r²SCAN gives Na4TeO5 in P-1 a high-frequency dielectric constant of 2.86, an ε_ion of 9.49, an index of refraction of 1.69, a Δn of 0.080, a reflectance in the transparent region below the gap of 0.066 and an electronic polarizability of 11.1 Å³ per formula unit.
r²SCAN and HSE06 gives TlV5S8 in Cm a high-frequency dielectric constant of 10.5, an ε_ion of 8.60, an index of refraction of 3.24, a Δn of 0.468, a reflectance in the transparent region below the gap of 0.280 and an electronic polarizability of 46.6 Å³ per formula unit.
r²SCAN+U and HSE06 predicts that Fe3O2F2 in Pmma (remark: has imaginary modes) has a high-frequency dielectric constant of 3.47, an index of refraction of 1.86, a Δn of 0.108, a reflectance in the transparent region below the gap of 0.091, an electronic polarizability of 9.05 Å³ per formula unit and a max. polar LO freq. of 647 1/cm.
HSE06 predicts that SrMg2ZnF8 in Cmmm has a high-frequency dielectric constant of 2.03, an index of refraction of 1.42, a Δn of 0.023, a reflectance in the transparent region below the gap of 0.031 and an electronic polarizability of 9.47 Å³ per formula unit.
r²SCAN gives SnP2O7 in P-1 a high-frequency dielectric constant of 2.59, an ε_ion of 3.15, an index of refraction of 1.61, a Δn of 0.018, a reflectance in the transparent region below the gap of 0.054 and an electronic polarizability of 11.2 Å³ per formula unit.
HSE06 predicts that CsTiCl3 in C2/m has a high-frequency dielectric constant of 3.07, an index of refraction of 1.75, a Δn of 0.195, a reflectance in the transparent region below the gap of 0.075 and an electronic polarizability of 13.6 Å³ per formula unit.
HSE06 predicts that Sr2CoTeO6 in P21/c has a high-frequency dielectric constant of 3.78, an index of refraction of 1.95, a Δn of 0.007, a reflectance in the transparent region below the gap of 0.103 and an electronic polarizability of 14.5 Å³ per formula unit.
r²SCAN and r²SCAN+rVV10 gives Ge8Se7S in P-1 a high-frequency dielectric constant of 12.4, an ε_ion of 6.54, an index of refraction of 3.52, a Δn of 0.150, a reflectance in the transparent region below the gap of 0.311 and an electronic polarizability of 70.6 Å³ per formula unit.
HSE06 gives BiNiTaO6 in P42nm a high-frequency dielectric constant of 5.26, an index of refraction of 2.29, a Δn of 0.183, a reflectance in the transparent region below the gap of 0.154 and an electronic polarizability of 15.1 Å³ per formula unit.
HSE06 predicts that Tl6Si2O7 in P-3 has a high-frequency dielectric constant of 4.24, an index of refraction of 2.06, a Δn of 0.012, a reflectance in the transparent region below the gap of 0.120 and an electronic polarizability of 40.3 Å³ per formula unit.
r²SCAN+U and HSE06 gives CrP3O9 in P21/c a high-frequency dielectric constant of 2.38, an ε_ion of 2.00, an index of refraction of 1.54, a Δn of 0.026, a reflectance in the transparent region below the gap of 0.046 and an electronic polarizability of 14.4 Å³ per formula unit.
HSE06 gives Ca2P2O7 in P21/c a high-frequency dielectric constant of 2.55, an index of refraction of 1.60, a Δn of 0.015, a reflectance in the transparent region below the gap of 0.053 and an electronic polarizability of 11.6 Å³ per formula unit. Experimentally, it has a refractive index of 1.605 (α, single crystal, at 589 nm, greatest principal value).